Simulation summary

Formula & Space group & Case & Theory & Result \\
\hline
Ca$_{2}$Bi$_{2}$O$_{5}$ & P$\bar{1}$ & (100) face & r²SCAN+rVV10 & specific surface energy 0.6 J m⁻² \\
TiRhSi & Pnma & - & r2SCAN & net magnetization 0.0 μB per atom \\
K2NiF4-type Ba2RuO4 & I4/mmm & - & r2SCAN & ρ 6.81 g/cm3; energy above the convex hull of competing phases -9 meV/atom; cohesion energy 5.39 eV/atom; DOS(E$_{F}$) 0.28 per eV per atom \\
Ca3SbBO3 & P63/mmc & - & r2SCAN & r2SCAN-BTE κ$_{l}$ ∥ a at room temperature 2.59 W m⁻¹ K⁻¹; b-axis κ$_{l}$ at room temperature obtained by solving the BTE with the r²SCAN functional 2.59 W m⁻¹ K⁻¹; lattice thermal conductivity κ$_{L}$ in the c direction at room temperature from the phonon BTE with the r2SCAN functional 3.02 W m⁻¹ K⁻¹; κ-weighted median phonon MFP (r2SCAN, BTE, 300 K) 23.7 nm; average lattice thermal conductivity κ$_{L}$ at room temperature without isotope scattering (Boltzmann transport equation, r2SCAN) 2.77 W m⁻¹ K⁻¹; four-phonon scattering fraction for heat-carrying modes at room temperature from the Boltzmann transport equation with r2SCAN 12.4 % \\
CuAl$_{5}$ & P4/mmm & - & linear response in r²SCAN & λ$_{e}$-ph 0.39 \\
Ba2In2O5 & Ima2 & - & r2SCAN & r2SCAN-BTE κ$_{l}$ ∥ a at room temperature 2.74 W m⁻¹ K⁻¹; b-axis κ$_{l}$ at room temperature obtained by solving the BTE with the r²SCAN functional 2.64 W m⁻¹ K⁻¹; lattice thermal conductivity κ$_{L}$ in the c direction at room temperature from the phonon BTE with the r2SCAN functional 2.96 W m⁻¹ K⁻¹; κ-weighted median phonon MFP (r2SCAN, BTE, 300 K) 45.0 nm; average lattice thermal conductivity κ$_{L}$ at room temperature without isotope scattering (Boltzmann transport equation, r2SCAN) 2.78 W m⁻¹ K⁻¹; four-phonon scattering fraction for heat-carrying modes at room temperature from the Boltzmann transport equation with r2SCAN 7.6 % \\
NiTeO$_{3}$ & Pnma & start: r²SCAN & G0W0 from r²SCAN & G0W0 quasiparticle band gap (r2SCAN starting point) 3.86 eV; minimum spin-conserving direct band gap (r2SCAN+G0W0) 3.87 eV; CBM spin splitting (G0W0, r²SCAN starting point) 0.00 eV; energy separation between the spin-up and spin-down valence band maxima in single-shot GW starting from r2SCAN 0.00 eV \\
Sr$_{3}$P$_{2}$ & I$\bar{4}$2d & - & AMSET without the carriers' screening of phonons (r²SCAN's bands fitted to HSE06's, with spin-orbit coupling) & electron mobility at 600 K (AMSET) 15 cm²/Vs; peak n-type thermoelectric power factor S²σ at 600 K from AMSET 1.2 μW/(cm K²); S (AMSET, n$_{e}$ = 10¹⁹ cm⁻³, T = 600 K) -235 μV/K; peak n-type ZT at 600 K with an assumed lattice thermal conductivity 0.07; second-best-axis μ$_{n}$ at 600 K computed with AMSET 12 cm²/Vs; Fröhlich scattering rate for electrons in the pristine material at 600 K 210.6 per ps \\